| Compound | Symmetry | Method | Elastic stiffness coefficient c33 [GPa] | Elastic stiffness coefficient c44 [GPa] | VRH Poisson's ratio | Longitudinal wave speed cL in a polycrystal [km/s] | vt (polycrystal) [km/s] | Debye temperature from elastic constants [K] |
|---|---|---|---|---|---|---|---|---|
| NaInAsH | P6_3mc | LDA | 29.62 | 19.15 | 0.234 | 3.671 | 2.163 | 262.5 |
| CdZn4S2Se3 | I-4m2 | PBEsol+D3(BJ) | 99.93 | 34.36 | 0.341 | 4.618 | 2.269 | 270.5 |